DFT results

a-ZnO-WO3-Ga2O3 (molar ratio 80.6:14.7:4.7) by r2SCAN+rVV10 (remark: a learned potential made the glass) => ρ 5.96 g/cm^3
amorphous Al40Hf31Nb29 oxide by r2SCAN+rVV10 (remark: a learned potential made the glass) => ρ 5.75 g/cm^3
a-In2O3-SiO2-SnO2 (molar ratio 72.4:17.2:10.3) by r2SCAN+rVV10 (remark: a learned potential made the glass) => ρ 6.43 g/cm^3
a-HfO2-BaO (molar ratio 78:22) by r2SCAN+rVV10 (remark: a learned potential made the glass) => ρ 8.19 g/cm^3
a-S58As37Ag5 by r2SCAN+rVV10 (remark: a learned potential made the glass) => ρ 3.43 g/cm^3
a-As20Se80 by r2SCAN+rVV10 (remark: a learned potential made the glass) => ρ 4.279 g/cm^3, elastic modulus 12.311 GPa, CN_avg 2.200, average bond length d_avg 2.396 angstrom, per-atom formation energy 0.031 eV atom⁻¹
a-Ga2O3-ZnO (molar ratio 90.5:9.5) by r2SCAN+rVV10 (remark: a learned potential made the glass) => ρ 5.32 g/cm^3
a-Al2O3-HfO2 (molar ratio 37.9:62.1) by r2SCAN+rVV10 (remark: a learned potential made the glass) => ρ 6.49 g/cm^3